First-principles data

compound & case & functional & remark & result \\
\hline
a-SiO$_{2}$ (1 OH per 6 Si, Si$_{36}$O$_{75}$H$_{6}$ supercell) & reaction Si-OH + NH3 → Si-NH2 + H2O of one molecule with one Si-OH bond, at one 1.62 Å bond picked for a low product, with the attacked Si bonded to 4 O, and the leaving O to 1 H and 1 Si at an angle of 114° to the bond & r2SCAN+rVV10 & the glass is a bond-switching model; the highest of 2 saddles & zero-point energy (ZPE) contribution to the transition state energy, referenced to the isolated molecule and the empty glass 0.03 eV \\
Si$_{40}$C$_{44}$H$_{60}$ model of a-SiC:H at 42 at% H & reaction Si-Si + HCl → Si-Cl + H-Si of one molecule with one Si-Si bond, at one 2.49 Å bond picked for a low product, with the attacked Si bonded to 1 H, 2 C and 1 Si, and the leaving Si to 3 C and 1 Si at angles of 98°, 107° and 135° to the bond & r2SCAN+rVV10 & the glass is a bond-switching model; the highest of 3 saddles & zero-point energy (ZPE) contribution to the transition state energy, referenced to the isolated molecule and the empty glass -0.03 eV \\
amorphous InGaZnO$_{4}$ network & reaction Ga-O + H2 → Ga-H + H-O of one molecule with one Ga-O bond, at one 2.11 Å bond picked as typical, with the attacked Ga bonded to 5 O, and the leaving O to 1 Zn, 2 In and 1 Ga at angles of 98°, 110° and 139° to the bond & r2SCAN+rVV10 & a learned potential made the glass; other bonds change too; reducing the cations instead may be far more favourable & zero-point energy (ZPE) contribution to the transition state energy, referenced to the isolated molecule and the empty glass 0.21 eV; zero-point vibrational energy correction to the reaction energy (isolated molecule and bare glass as reactants) 0.22 eV \\
Si$_{28}$B$_{6}$P$_{4}$O$_{75}$ glass (a borophosphosilicate with Si, B and P in the atomic proportions 14:3:2) & reaction P-O + NH3 → P-NH2 + H-O of one molecule with one P-O bond, at one 1.58 Å bond picked for a low transition state and for a low product, with the attacked P bonded to 4 O, and the leaving O to 1 P and 1 Si at an angle of 122° to the bond & r2SCAN+rVV10 & the glass is a bond-switching model & zero-point energy (ZPE) contribution to the transition state energy, referenced to the isolated molecule and the empty glass 0.09 eV \\